Relaxed structures from a DFT study of Ru(cymene)(tmm) adsorbed on Ru(0001) precovered with 7.5 CO per nm²

They can include metastable forms and reference structures, such as a clean host or a free molecule. Learned potentials proposed many of the starting structures, and made any amorphous part.

A slab (C26H20O12Ru101), relaxed in rev-vdW-DF2 with the first 50 atoms held:
159
Lattice="13.5531 0 0 -6.7765 11.7373 0 0 0 27.5" pbc="T T F"
Ru 0 1.565 6
Ru 2.711 1.565 6
Ru 5.421 1.565 6
Ru 8.132 1.565 6
Ru 10.842 1.565 6
Ru -1.355 3.912 6
Ru 1.355 3.912 6
Ru 4.066 3.912 6
Ru 6.777 3.912 6
Ru 9.487 3.912 6
Ru -2.711 6.26 6
Ru 0 6.26 6
Ru 2.711 6.26 6
Ru 5.421 6.26 6
Ru 8.132 6.26 6
Ru -4.066 8.607 6
Ru -1.355 8.607 6
Ru 1.355 8.607 6
Ru 4.066 8.607 6
Ru 6.776 8.607 6
Ru -5.421 10.955 6
Ru -2.711 10.955 6
Ru 0 10.955 6
Ru 2.711 10.955 6
Ru 5.421 10.955 6
Ru 1.355 0.782 8.138
Ru 4.066 0.782 8.138
Ru 6.777 0.782 8.138
Ru 9.487 0.782 8.138
Ru 12.198 0.782 8.138
Ru 0 3.13 8.138
Ru 2.711 3.13 8.138
Ru 5.421 3.13 8.138
Ru 8.132 3.13 8.138
Ru 10.843 3.13 8.138
Ru -1.355 5.477 8.138
Ru 1.355 5.477 8.138
Ru 4.066 5.477 8.138
Ru 6.777 5.477 8.138
Ru 9.487 5.477 8.138
Ru -2.711 7.825 8.138
Ru 0 7.825 8.138
Ru 2.711 7.825 8.138
Ru 5.421 7.825 8.138
Ru 8.132 7.825 8.138
Ru -4.066 10.172 8.138
Ru -1.355 10.172 8.138
Ru 1.355 10.172 8.138
Ru 4.066 10.172 8.138
Ru 6.777 10.172 8.138
Ru 2.728 1.569 10.25
Ru 5.42 1.582 10.244
Ru 1.359 3.899 10.249
Ru 4.064 3.91 10.242
Ru -0.01 6.27 10.247
Ru -4.084 8.612 10.245
Ru 1.372 8.602 10.214
Ru 4.07 8.602 10.248
Ru 6.781 8.608 10.248
Ru -5.417 10.948 10.239
Ru 5.434 10.972 10.246
Ru -0.017 1.564 10.253
Ru 8.144 1.579 10.274
Ru 10.844 1.562 10.288
Ru -1.355 3.916 10.276
Ru 6.781 3.903 10.275
Ru 9.488 3.913 10.279
Ru -2.713 6.24 10.272
Ru 2.707 6.269 10.256
Ru 5.43 6.26 10.279
Ru 8.162 6.27 10.298
Ru -1.347 8.613 10.255
Ru -2.722 10.958 10.293
Ru 0.002 10.954 10.258
Ru 2.702 10.96 10.251
Ru 9.495 0.764 12.323
Ru 12.215 0.785 12.314
Ru 0.008 3.122 12.297
Ru 2.676 3.13 12.343
Ru -1.33 5.481 12.319
Ru 6.793 5.492 12.332
Ru -1.334 10.167 12.347
Ru 1.373 0.818 12.41
Ru 4.073 0.759 12.432
Ru 6.813 0.771 12.429
Ru 5.414 3.131 12.443
Ru 8.14 3.139 12.399
Ru 10.862 3.116 12.379
Ru 1.316 5.436 12.412
Ru 4.071 5.515 12.428
Ru 9.485 5.459 12.397
Ru -2.666 7.802 12.414
Ru -0.008 7.818 12.436
Ru 2.736 7.822 12.415
Ru 5.446 7.814 12.353
Ru 8.11 7.817 12.378
Ru 1.357 10.188 12.439
Ru 4.084 10.211 12.408
Ru 6.785 10.164 12.424
Ru -4.057 10.178 12.45
C 4.056 4.001 13.807
C -3.989 8.498 13.815
C -2.724 10.971 13.841
C 5.588 1.645 13.875
C 3.961 6.965 13.907
C 1.366 8.606 13.891
C -1.373 7.524 13.975
C 0.928 11.519 13.982
C 1.559 1.088 14.273
C 1.095 5.335 14.289
C 6.898 10.13 14.31
C 3.964 10.407 14.285
H 6.469 5.285 14.408
H 12.237 1.342 14.687
H -0.446 2.913 14.696
C 10.944 3.09 14.683
C 10.867 4.543 14.735
C 9.605 5.285 14.743
C 9.668 2.413 14.8
C 8.389 3.111 14.786
O 3.683 3.817 14.927
H -1.759 5.105 14.875
H 9.665 1.333 14.967
C 8.377 4.549 15.03
H 9.668 6.331 15.045
H 7.526 7.367 15.008
O -4.082 8.524 15.005
O -2.491 10.835 14.998
O 5.504 1.604 15.062
C -1.334 2.378 15.082
H 7.529 2.522 15.103
O 4.113 7.09 15.077
O 1.397 8.57 15.075
O -1.364 7.4 15.152
O 1.044 11.57 15.158
O 1.651 1.243 15.417
O 0.932 5.27 15.434
C 7.079 5.26 15.374
O 3.889 10.553 15.432
O 6.95 10.12 15.466
C 7.245 6.703 15.832
H -1.206 2.3 16.173
H 6.054 3.451 16.166
H 6.294 7.069 16.235
C 6.203 4.512 16.384
H 5.216 4.989 16.418
Ru 9.803 3.813 16.521
H 8.013 6.79 16.615
H 6.656 4.611 17.378
H -1.291 3.982 17.806
C -2.258 4.473 17.942
H 11.043 1.789 17.98
H -2.222 5.559 18.046
C 10.124 2.367 18.102
H 9.232 1.783 18.341
C 8.941 4.43 18.442
C 10.2 3.742 18.518
H 8.913 5.512 18.586
H 8.039 3.887 18.724

A slab (C26H20O12Ru101), relaxed in rev-vdW-DF2 with the first 50 atoms held:
159
Lattice="13.5531 0 0 -6.7765 11.7373 0 0 0 27.5" pbc="T T F"
Ru 0 1.565 6
Ru 2.711 1.565 6
Ru 5.421 1.565 6
Ru 8.132 1.565 6
Ru 10.842 1.565 6
Ru -1.355 3.912 6
Ru 1.355 3.912 6
Ru 4.066 3.912 6
Ru 6.777 3.912 6
Ru 9.487 3.912 6
Ru -2.711 6.26 6
Ru 0 6.26 6
Ru 2.711 6.26 6
Ru 5.421 6.26 6
Ru 8.132 6.26 6
Ru -4.066 8.607 6
Ru -1.355 8.607 6
Ru 1.355 8.607 6
Ru 4.066 8.607 6
Ru 6.776 8.607 6
Ru -5.421 10.955 6
Ru -2.711 10.955 6
Ru 0 10.955 6
Ru 2.711 10.955 6
Ru 5.421 10.955 6
Ru 1.355 0.782 8.138
Ru 4.066 0.782 8.138
Ru 6.777 0.782 8.138
Ru 9.487 0.782 8.138
Ru 12.198 0.782 8.138
Ru 0 3.13 8.138
Ru 2.711 3.13 8.138
Ru 5.421 3.13 8.138
Ru 8.132 3.13 8.138
Ru 10.843 3.13 8.138
Ru -1.355 5.477 8.138
Ru 1.355 5.477 8.138
Ru 4.066 5.477 8.138
Ru 6.777 5.477 8.138
Ru 9.487 5.477 8.138
Ru -2.711 7.825 8.138
Ru 0 7.825 8.138
Ru 2.711 7.825 8.138
Ru 5.421 7.825 8.138
Ru 8.132 7.825 8.138
Ru -4.066 10.172 8.138
Ru -1.355 10.172 8.138
Ru 1.355 10.172 8.138
Ru 4.066 10.172 8.138
Ru 6.777 10.172 8.138
Ru 5.43 1.546 10.248
Ru 4.058 3.902 10.247
Ru 5.426 6.245 10.236
Ru -2.699 6.254 10.25
Ru 2.721 6.26 10.248
Ru 8.122 6.253 10.241
Ru -4.062 8.628 10.247
Ru -0.007 1.536 10.298
Ru 2.714 1.568 10.253
Ru 8.132 1.57 10.284
Ru 10.843 1.57 10.281
Ru -1.357 3.922 10.287
Ru 1.363 3.903 10.281
Ru 6.784 3.92 10.259
Ru 9.497 3.898 10.273
Ru -0.011 6.258 10.26
Ru -1.358 8.598 10.25
Ru 1.334 8.61 10.252
Ru 4.078 8.612 10.252
Ru 6.774 8.598 10.251
Ru -5.403 10.954 10.261
Ru -2.727 10.951 10.252
Ru 0.003 10.963 10.256
Ru 2.714 10.95 10.266
Ru 5.413 10.966 10.284
Ru 6.787 0.77 12.308
Ru 0.019 3.105 12.331
Ru 8.113 3.13 12.312
Ru 4.061 10.146 12.339
Ru 1.352 10.169 12.298
Ru 1.362 0.799 12.387
Ru 4.06 0.791 12.419
Ru 9.476 0.769 12.376
Ru 12.183 0.805 12.392
Ru 2.691 3.121 12.363
Ru 5.473 3.109 12.428
Ru 10.861 3.137 12.401
Ru -1.353 5.467 12.396
Ru 1.393 5.452 12.427
Ru 4.051 5.454 12.423
Ru 6.766 5.474 12.365
Ru 9.468 5.46 12.4
Ru -2.71 7.81 12.404
Ru 5.41 7.842 12.437
Ru 8.139 7.821 12.384
Ru 0.011 7.851 12.354
Ru 2.683 7.877 12.401
Ru 6.748 10.145 12.423
Ru -4.044 10.156 12.38
Ru -1.336 10.154 12.428
C 0.092 6.213 13.781
C -5.497 10.918 13.784
C 2.718 4.79 13.911
C 5.315 6.301 13.863
C 5.59 9.308 13.923
C 8.856 5.237 14.171
C 3.957 0.9 14.305
C 5.842 3.17 14.277
C -2.674 7.529 14.28
C 8.052 7.941 14.287
C 2.615 8.136 14.277
C -1.215 10.072 14.303
H 0.081 3.418 14.417
H 7.203 0.597 14.567
C 10.628 0.119 14.736
C 9.366 0.838 14.68
C 11.938 0.775 14.752
C 9.483 2.276 14.79
C 10.765 2.968 14.773
H 1.345 10.815 14.831
O 0.046 6.555 14.929
H 3.811 10.78 14.897
C 11.978 2.204 15.027
H 8.571 2.852 14.961
O 5.455 6.218 15.04
O -5.29 10.88 14.965
C 8.082 0.15 15.082
H 12.782 0.154 15.057
H 1.201 1.377 15.096
H 10.758 4.01 15.081
O 2.731 4.607 15.084
O 5.457 9.375 15.104
O 8.589 5.131 15.303
C -0.295 2.937 15.382
O 6.089 3.182 15.413
O -2.655 7.366 15.425
O 7.991 8.007 15.435
O 2.588 8.313 15.422
O 3.92 0.956 15.46
O -1.127 10.035 15.459
C 0.821 2.034 15.884
H -1.293 4.799 16.079
H 7.866 0.231 16.158
H 1.661 2.646 16.234
C -0.501 4.096 16.362
H 0.431 4.666 16.44
Ru 10.581 1.414 16.522
H 0.477 1.402 16.717
H -0.736 3.686 17.351
H 2.622 10.985 17.789
C 3.553 11.537 17.937
H 8.194 1.449 17.965
H 4.45 10.925 18.049
C 9.174 1.915 18.092
H 9.156 2.98 18.333
C 10.292 1.115 18.516
C 11.546 1.812 18.453
H 12.474 1.257 18.605
H 11.566 2.862 18.748

A slab (C26H20O12Ru101), relaxed in rev-vdW-DF2 with the first 50 atoms held:
159
Lattice="13.5531 0 0 -6.7765 11.7373 0 0 0 27.5" pbc="T T F"
Ru 0 1.565 6
Ru 2.711 1.565 6
Ru 5.421 1.565 6
Ru 8.132 1.565 6
Ru 10.842 1.565 6
Ru -1.355 3.912 6
Ru 1.355 3.912 6
Ru 4.066 3.912 6
Ru 6.777 3.912 6
Ru 9.487 3.912 6
Ru -2.711 6.26 6
Ru 0 6.26 6
Ru 2.711 6.26 6
Ru 5.421 6.26 6
Ru 8.132 6.26 6
Ru -4.066 8.607 6
Ru -1.355 8.607 6
Ru 1.355 8.607 6
Ru 4.066 8.607 6
Ru 6.776 8.607 6
Ru -5.421 10.955 6
Ru -2.711 10.955 6
Ru 0 10.955 6
Ru 2.711 10.955 6
Ru 5.421 10.955 6
Ru 1.355 0.782 8.138
Ru 4.066 0.782 8.138
Ru 6.777 0.782 8.138
Ru 9.487 0.782 8.138
Ru 12.198 0.782 8.138
Ru 0 3.13 8.138
Ru 2.711 3.13 8.138
Ru 5.421 3.13 8.138
Ru 8.132 3.13 8.138
Ru 10.843 3.13 8.138
Ru -1.355 5.477 8.138
Ru 1.355 5.477 8.138
Ru 4.066 5.477 8.138
Ru 6.777 5.477 8.138
Ru 9.487 5.477 8.138
Ru -2.711 7.825 8.138
Ru 0 7.825 8.138
Ru 2.711 7.825 8.138
Ru 5.421 7.825 8.138
Ru 8.132 7.825 8.138
Ru -4.066 10.172 8.138
Ru -1.355 10.172 8.138
Ru 1.355 10.172 8.138
Ru 4.066 10.172 8.138
Ru 6.777 10.172 8.138
Ru 2.72 1.56 10.241
Ru 5.409 1.579 10.243
Ru 1.35 3.895 10.245
Ru 4.071 3.913 10.232
Ru -4.085 8.61 10.247
Ru 1.366 8.601 10.209
Ru 6.78 8.601 10.24
Ru -5.413 10.948 10.241
Ru 5.434 10.968 10.243
Ru -0.014 1.571 10.257
Ru 8.149 1.576 10.272
Ru 10.844 1.558 10.286
Ru -1.351 3.915 10.286
Ru 6.787 3.887 10.287
Ru 9.487 3.913 10.277
Ru -2.713 6.24 10.272
Ru -0.007 6.267 10.252
Ru 2.711 6.256 10.251
Ru 5.416 6.263 10.299
Ru 8.155 6.265 10.294
Ru -1.348 8.609 10.257
Ru 4.07 8.607 10.251
Ru 0.002 10.947 10.256
Ru -2.72 10.96 10.293
Ru 2.702 10.956 10.252
Ru 9.497 0.762 12.321
Ru 12.214 0.782 12.311
Ru 0.005 3.114 12.311
Ru -1.336 5.481 12.319
Ru 6.763 5.475 12.336
Ru -1.334 10.162 12.347
Ru 1.356 0.786 12.398
Ru 4.072 0.783 12.45
Ru 6.818 0.761 12.419
Ru 2.735 3.149 12.42
Ru 8.15 3.134 12.39
Ru 10.868 3.113 12.378
Ru 5.421 3.15 12.365
Ru 1.318 5.444 12.416
Ru 4.093 5.478 12.366
Ru 9.486 5.461 12.393
Ru -2.67 7.8 12.419
Ru -0.01 7.821 12.441
Ru 2.733 7.814 12.41
Ru 5.438 7.8 12.367
Ru 8.116 7.816 12.375
Ru 6.776 10.148 12.424
Ru 1.356 10.186 12.441
Ru 4.08 10.216 12.415
Ru -4.06 10.172 12.455
C 5.545 1.602 13.805
C -4.003 8.506 13.819
C -2.729 10.976 13.84
C 3.97 7.054 13.858
C 1.381 8.6 13.893
C -1.384 7.58 13.988
C 0.896 11.521 13.985
C 1.39 0.822 14.286
C 2.966 3.329 14.287
H 6.436 5.264 14.341
C 0.996 5.459 14.279
C 6.781 9.953 14.303
C 3.923 10.473 14.281
H -0.448 2.929 14.669
C 8.376 3.097 14.747
C 10.939 3.122 14.685
C 9.564 5.29 14.739
H 12.217 1.373 14.765
C 9.669 2.421 14.767
C 10.836 4.572 14.753
H 9.682 1.34 14.932
H -1.803 5.15 14.91
O 5.47 1.701 14.995
C 8.341 4.534 15.003
H 9.605 6.336 15.047
O 4.082 6.977 15.04
H 7.518 7.334 14.986
O -4.102 8.525 15.009
O -2.475 10.837 14.993
C -1.336 2.426 15.102
H 7.523 2.492 15.054
O 1.414 8.58 15.077
O -1.379 7.48 15.166
O 0.998 11.571 15.162
C 7.033 5.234 15.323
O 1.399 0.846 15.444
O 3.072 3.427 15.435
O 0.785 5.448 15.419
O 3.832 10.653 15.423
O 6.775 9.857 15.456
C 7.19 6.671 15.792
H 6.067 3.406 16.143
H -1.187 2.415 16.193
H 5.094 4.885 16.192
H 6.226 7.047 16.154
C 6.111 4.486 16.293
Ru 9.741 3.803 16.509
H 7.922 6.744 16.611
H 6.441 4.691 17.319
H -1.406 3.968 17.894
H 10.938 1.767 17.982
C -2.381 4.452 17.996
C 10.01 2.336 18.079
H -2.355 5.536 18.12
H 9.114 1.742 18.272
C 8.802 4.388 18.398
C 10.06 3.705 18.518
H 7.889 3.838 18.627
H 8.763 5.468 18.558

A slab (C26H20O12Ru101), relaxed in rev-vdW-DF2 with the first 50 atoms held:
159
Lattice="13.5531 0 0 -6.7765 11.7373 0 0 0 27.5" pbc="T T F"
Ru 0 1.565 6
Ru 2.711 1.565 6
Ru 5.421 1.565 6
Ru 8.132 1.565 6
Ru 10.842 1.565 6
Ru -1.355 3.912 6
Ru 1.355 3.912 6
Ru 4.066 3.912 6
Ru 6.777 3.912 6
Ru 9.487 3.912 6
Ru -2.711 6.26 6
Ru 0 6.26 6
Ru 2.711 6.26 6
Ru 5.421 6.26 6
Ru 8.132 6.26 6
Ru -4.066 8.607 6
Ru -1.355 8.607 6
Ru 1.355 8.607 6
Ru 4.066 8.607 6
Ru 6.776 8.607 6
Ru -5.421 10.955 6
Ru -2.711 10.955 6
Ru 0 10.955 6
Ru 2.711 10.955 6
Ru 5.421 10.955 6
Ru 1.355 0.782 8.138
Ru 4.066 0.782 8.138
Ru 6.777 0.782 8.138
Ru 9.487 0.782 8.138
Ru 12.198 0.782 8.138
Ru 0 3.13 8.138
Ru 2.711 3.13 8.138
Ru 5.421 3.13 8.138
Ru 8.132 3.13 8.138
Ru 10.843 3.13 8.138
Ru -1.355 5.477 8.138
Ru 1.355 5.477 8.138
Ru 4.066 5.477 8.138
Ru 6.777 5.477 8.138
Ru 9.487 5.477 8.138
Ru -2.711 7.825 8.138
Ru 0 7.825 8.138
Ru 2.711 7.825 8.138
Ru 5.421 7.825 8.138
Ru 8.132 7.825 8.138
Ru -4.066 10.172 8.138
Ru -1.355 10.172 8.138
Ru 1.355 10.172 8.138
Ru 4.066 10.172 8.138
Ru 6.777 10.172 8.138
Ru 2.708 1.573 10.238
Ru 5.402 1.563 10.231
Ru 1.352 3.922 10.244
Ru 4.072 3.913 10.221
Ru 9.485 3.906 10.249
Ru 8.128 6.264 10.237
Ru 6.771 8.605 10.222
Ru 2.696 10.954 10.249
Ru 5.421 10.967 10.241
Ru 0.001 1.552 10.252
Ru 8.129 1.576 10.261
Ru 10.865 1.565 10.267
Ru -1.357 3.918 10.268
Ru 6.763 3.918 10.291
Ru -2.707 6.28 10.252
Ru -0.006 6.263 10.289
Ru 2.709 6.271 10.272
Ru 5.419 6.265 10.294
Ru -4.053 8.601 10.269
Ru -1.353 8.598 10.288
Ru 1.346 8.612 10.292
Ru 4.068 8.591 10.258
Ru -5.421 10.949 10.252
Ru -0.003 10.948 10.274
Ru -2.693 10.962 10.284
Ru 1.388 0.771 12.35
Ru 1.37 5.484 12.322
Ru 2.692 7.813 12.336
Ru -4.073 10.199 12.311
Ru 1.356 10.183 12.326
Ru 4.024 0.789 12.35
Ru 6.79 0.775 12.419
Ru 12.181 0.759 12.441
Ru 0.02 3.124 12.447
Ru 10.81 3.136 12.393
Ru 2.724 3.159 12.4
Ru 8.145 3.16 12.356
Ru -1.355 5.444 12.368
Ru 9.501 5.438 12.41
Ru 4.038 5.486 12.385
Ru 6.798 5.468 12.397
Ru -2.69 7.816 12.385
Ru 0.015 7.813 12.406
Ru 5.404 7.825 12.39
Ru 8.105 7.797 12.393
Ru -1.353 10.174 12.375
Ru 4.03 10.16 12.407
Ru 6.757 10.172 12.4
Ru 9.455 0.774 12.462
Ru 5.416 3.145 12.451
C 5.406 1.506 13.796
C 0.136 1.597 13.824
C 10.716 1.576 13.874
C 6.639 4.016 13.862
C -0.944 4.112 13.913
C 4.687 6.674 13.917
C 8.069 0.631 13.999
C 7.851 7.509 14.238
H -4.493 10.159 14.197
C 2.819 3.159 14.289
C 9.65 5.116 14.267
C 3.724 10.197 14.266
C 6.611 10.193 14.283
H 1.206 5.414 14.461
H 2.209 7.723 14.558
C -2.422 7.952 14.7
C -1.229 10.155 14.688
C -2.472 9.409 14.824
C -1.129 7.3 14.922
C 0.131 8.015 14.911
C 0.022 9.449 14.878
O 0.245 1.413 14.996
O 5.21 1.445 14.98
O 6.834 3.993 15.034
H -3.301 7.396 15.021
H -1.241 11.208 14.968
O 10.808 1.661 15.054
O -1.085 4.113 15.093
H -1.14 6.236 15.146
O 4.716 6.66 15.104
H 0.915 10.047 15.066
C -3.751 10.14 15.056
O 8.057 0.585 15.181
C 1.47 7.413 15.349
O 2.849 3.116 15.443
O 9.734 4.974 15.414
C 1.482 5.904 15.426
O 7.749 7.37 15.388
O 6.57 10.205 15.44
O 3.557 10.252 15.412
H -3.576 11.183 15.35
H 2.483 5.554 15.698
H -4.363 9.631 15.814
H 0.762 5.516 16.163
Ru -1.335 8.797 16.547
C 2.016 7.959 16.675
H 3.075 7.681 16.768
H 1.944 9.048 16.754
H 1.467 7.503 17.512
H -3.707 8.896 18.012
C -2.787 9.486 18.016
H -2.913 10.571 18.031
H -2.334 6.868 18.297
C -1.448 7.506 18.291
C -0.416 9.699 18.312
H -0.496 10.788 18.312
H -0.509 7.008 18.538
C -1.592 8.912 18.566
H 0.562 9.297 18.573

A slab (C26H20O12Ru101, net moment 0.6 μB), relaxed in rev-vdW-DF2 with the first 50 atoms held:
159
Lattice="13.5531 0 0 -6.7765 11.7373 0 0 0 27.5" pbc="T T F"
Ru 0 1.565 6
Ru 2.711 1.565 6
Ru 5.421 1.565 6
Ru 8.132 1.565 6
Ru 10.842 1.565 6
Ru -1.355 3.912 6
Ru 1.355 3.912 6
Ru 4.066 3.912 6
Ru 6.777 3.912 6
Ru 9.487 3.912 6
Ru -2.711 6.26 6
Ru 0 6.26 6
Ru 2.711 6.26 6
Ru 5.421 6.26 6
Ru 8.132 6.26 6
Ru -4.066 8.607 6
Ru -1.355 8.607 6
Ru 1.355 8.607 6
Ru 4.066 8.607 6
Ru 6.776 8.607 6
Ru -5.421 10.955 6
Ru -2.711 10.955 6
Ru 0 10.955 6
Ru 2.711 10.955 6
Ru 5.421 10.955 6
Ru 1.355 0.782 8.138
Ru 4.066 0.782 8.138
Ru 6.777 0.782 8.138
Ru 9.487 0.782 8.138
Ru 12.198 0.782 8.138
Ru 0 3.13 8.138
Ru 2.711 3.13 8.138
Ru 5.421 3.13 8.138
Ru 8.132 3.13 8.138
Ru 10.843 3.13 8.138
Ru -1.355 5.477 8.138
Ru 1.355 5.477 8.138
Ru 4.066 5.477 8.138
Ru 6.777 5.477 8.138
Ru 9.487 5.477 8.138
Ru -2.711 7.825 8.138
Ru 0 7.825 8.138
Ru 2.711 7.825 8.138
Ru 5.421 7.825 8.138
Ru 8.132 7.825 8.138
Ru -4.066 10.172 8.138
Ru -1.355 10.172 8.138
Ru 1.355 10.172 8.138
Ru 4.066 10.172 8.138
Ru 6.777 10.172 8.138
Ru 1.377 8.605 10.25
Ru 2.715 10.968 10.25
Ru 0.01 1.553 10.272
Ru 2.699 1.566 10.253
Ru 5.439 1.573 10.264
Ru 8.143 1.558 10.264
Ru 10.843 1.579 10.275
Ru -1.37 3.907 10.261
Ru 1.387 3.924 10.263
Ru 4.071 3.893 10.261
Ru 6.766 3.93 10.255
Ru 9.496 3.903 10.251
Ru 0.008 6.243 10.266
Ru -2.692 6.263 10.26
Ru 2.701 6.272 10.267
Ru 5.443 6.264 10.27
Ru 8.121 6.254 10.262
Ru -4.066 8.591 10.256
Ru -1.354 8.624 10.257
Ru 4.065 8.582 10.255
Ru 6.79 8.607 10.264
Ru -0.01 10.949 10.274
Ru 5.427 10.95 10.261
Ru -5.413 10.966 10.263
Ru -2.693 10.956 10.258
Ru 6.787 0.789 12.318
Ru 2.719 3.126 12.318
Ru 5.428 3.139 12.315
Ru -1.346 5.471 12.312
Ru 1.37 5.474 12.317
Ru 6.788 5.461 12.322
Ru -2.705 7.818 12.31
Ru 2.729 7.817 12.326
Ru -1.352 10.161 12.33
Ru 1.37 0.781 12.368
Ru 4.095 0.806 12.447
Ru 9.484 0.78 12.379
Ru 8.103 3.125 12.437
Ru 10.856 3.137 12.384
Ru 0.044 3.167 12.432
Ru 9.525 5.485 12.439
Ru 0.002 7.801 12.441
Ru 5.399 7.804 12.376
Ru 8.169 7.799 12.39
Ru 4.037 10.14 12.399
Ru -4.01 10.151 12.422
Ru 1.34 10.196 12.431
Ru 6.791 10.19 12.442
Ru 12.241 0.765 12.453
Ru 4.079 5.476 12.452
C 10.926 1.556 13.818
C 6.792 8.627 13.779
C 6.697 11.687 13.936
C 0.89 10.588 14.232
C 4.278 1.119 14.303
C 7.871 2.984 14.305
C 0.167 3.356 14.316
C 4.03 5.489 14.332
C 9.916 5.455 14.284
C -0.005 7.526 14.31
C -3.873 10.01 14.301
C 3.922 10.02 14.29
O 10.745 1.635 14.995
O 6.724 8.443 14.964
O 0.112 0.034 15.102
O 0.637 10.79 15.348
O 4.392 1.298 15.444
O 10.163 5.417 15.419
O 3.88 9.972 15.444
O 7.738 2.899 15.455
O 0.231 3.46 15.466
O 4.004 5.499 15.494
O -0.008 7.364 15.459
O -3.803 9.925 15.456
H 6.814 5.62 16.127
H 8.354 7.546 16.401
H -2.584 7.544 16.962
H 4.427 7.977 16.99
C 7.28 5.804 17.097
H 5.204 4.069 17.285
C 8.156 6.895 17.251
H 6.217 9.603 17.326
H 6.467 2.95 17.83
H -4.227 9.152 17.947
C 4.496 7.715 18.046
C -2.465 7.924 17.986
H -1.77 8.776 17.952
C 5.931 3.878 18.085
C 6.904 5.01 18.219
H 3.737 7.02 18.415
C 6.23 9.336 18.384
C 8.769 7.198 18.516
H -2.005 7.125 18.588
C -3.813 8.356 18.59
Ru 6.498 7.182 18.714
H 5.386 3.711 19.024
C 5.105 8.649 18.956
H 6.858 9.951 19.032
C 7.485 5.336 19.482
C 8.447 6.378 19.616
C -3.632 8.926 19.996
H -3.017 9.835 19.952
C 5.345 8.168 20.293
H 7.189 4.766 20.364
H -4.596 9.187 20.457
H 8.861 6.594 20.6
H -3.114 8.215 20.658
H 4.608 7.513 20.763
H 5.924 8.79 20.976

A slab (C26H20O12Ru101), relaxed in rev-vdW-DF2 with the first 50 atoms held:
159
Lattice="13.5531 0 0 -6.7765 11.7373 0 0 0 27.5" pbc="T T F"
Ru 0 1.565 6
Ru 2.711 1.565 6
Ru 5.421 1.565 6
Ru 8.132 1.565 6
Ru 10.842 1.565 6
Ru -1.355 3.912 6
Ru 1.355 3.912 6
Ru 4.066 3.912 6
Ru 6.777 3.912 6
Ru 9.487 3.912 6
Ru -2.711 6.26 6
Ru 0 6.26 6
Ru 2.711 6.26 6
Ru 5.421 6.26 6
Ru 8.132 6.26 6
Ru -4.066 8.607 6
Ru -1.355 8.607 6
Ru 1.355 8.607 6
Ru 4.066 8.607 6
Ru 6.776 8.607 6
Ru -5.421 10.955 6
Ru -2.711 10.955 6
Ru 0 10.955 6
Ru 2.711 10.955 6
Ru 5.421 10.955 6
Ru 1.355 0.782 8.138
Ru 4.066 0.782 8.138
Ru 6.777 0.782 8.138
Ru 9.487 0.782 8.138
Ru 12.198 0.782 8.138
Ru 0 3.13 8.138
Ru 2.711 3.13 8.138
Ru 5.421 3.13 8.138
Ru 8.132 3.13 8.138
Ru 10.843 3.13 8.138
Ru -1.355 5.477 8.138
Ru 1.355 5.477 8.138
Ru 4.066 5.477 8.138
Ru 6.777 5.477 8.138
Ru 9.487 5.477 8.138
Ru -2.711 7.825 8.138
Ru 0 7.825 8.138
Ru 2.711 7.825 8.138
Ru 5.421 7.825 8.138
Ru 8.132 7.825 8.138
Ru -4.066 10.172 8.138
Ru -1.355 10.172 8.138
Ru 1.355 10.172 8.138
Ru 4.066 10.172 8.138
Ru 6.777 10.172 8.138
Ru 5.438 1.565 10.248
Ru 1.362 3.913 10.247
Ru -0.006 6.23 10.242
Ru 5.428 6.245 10.249
Ru 8.129 6.245 10.239
Ru -4.061 8.603 10.249
Ru 1.374 8.609 10.242
Ru 6.772 8.621 10.241
Ru -0.012 10.957 10.239
Ru 0 1.545 10.258
Ru 2.7 1.572 10.254
Ru 8.128 1.569 10.271
Ru 10.848 1.557 10.271
Ru -1.353 3.923 10.268
Ru 4.054 3.905 10.268
Ru 6.775 3.921 10.273
Ru 9.498 3.917 10.274
Ru -2.704 6.255 10.288
Ru 2.717 6.271 10.253
Ru -1.357 8.613 10.251
Ru 4.06 8.605 10.262
Ru -5.426 10.948 10.27
Ru -2.709 10.949 10.262
Ru 5.435 10.944 10.271
Ru 2.713 10.96 10.289
Ru 9.473 0.825 12.337
Ru 2.737 3.126 12.317
Ru 10.861 3.095 12.344
Ru 5.413 3.157 12.305
Ru 4.103 5.454 12.322
Ru 6.782 5.458 12.318
Ru 2.706 7.842 12.348
Ru 1.383 0.809 12.36
Ru 6.779 0.808 12.364
Ru 12.186 0.81 12.36
Ru 4.076 0.852 12.423
Ru 0.025 3.099 12.431
Ru 8.121 3.13 12.352
Ru -1.33 5.462 12.389
Ru 1.412 5.479 12.435
Ru 9.462 5.472 12.381
Ru -2.703 7.815 12.413
Ru 0.02 7.786 12.374
Ru 5.414 7.778 12.42
Ru 8.115 7.8 12.397
Ru -1.377 10.146 12.438
Ru -4.032 10.151 12.442
Ru 1.371 10.154 12.442
Ru 4.043 10.156 12.453
Ru 6.783 10.164 12.474
C -2.717 6.209 13.786
C -5.32 10.935 13.846
C -0.017 10.853 13.834
C 5.35 10.932 13.835
C -2.692 9.62 13.976
C 2.681 9.624 13.953
C 2.03 5.452 14.223
C 4.104 1.157 14.29
C 0.254 2.981 14.292
C 5.163 7.64 14.289
C 0.005 7.742 14.281
C 8.141 7.761 14.289
C 8.221 2.248 14.395
H 8.206 3.393 14.438
H 10.564 3.571 14.358
C 9.501 1.648 14.815
H 7.313 1.758 14.762
C 10.642 2.541 14.791
O -2.703 6.105 14.984
O -0.051 11.111 15.003
O -5.324 11.188 15.009
O 5.383 11.18 15.005
O 2.675 9.43 15.122
H 11.604 2.192 15.154
O -2.697 9.502 15.151
O 2.362 5.441 15.339
O 4.132 1.331 15.436
O 0.387 2.907 15.445
H 6.723 5.079 15.41
O 5.017 7.575 15.437
O -0.009 7.735 15.433
O 8.171 7.742 15.447
H 5.974 3.458 15.506
H 4.992 4.913 15.787
C 9.466 0.707 15.894
C 5.982 4.466 15.949
H 8.571 0.102 16.032
H 10.407 0.28 16.236
Ru 9.215 2.81 16.474
H 8.559 5.768 16.835
H -2.636 5.132 17.207
C 8.78 4.84 17.366
C 6.278 4.38 17.454
C 10.128 4.482 17.587
H 5.226 2.484 17.741
H -0.988 3.305 17.682
C 7.713 3.963 17.741
H 6.196 5.407 17.858
H 4.229 3.926 17.957
C 5.228 3.509 18.143
C 10.478 3.243 18.219
H 12.044 1.773 18.427
C 8.042 2.737 18.378
C -1.643 2.864 18.444
H 7.258 2.028 18.64
C 9.407 2.382 18.597
H 9.642 1.401 19.013
H 5.381 3.462 19.231
H -1.307 3.23 19.429
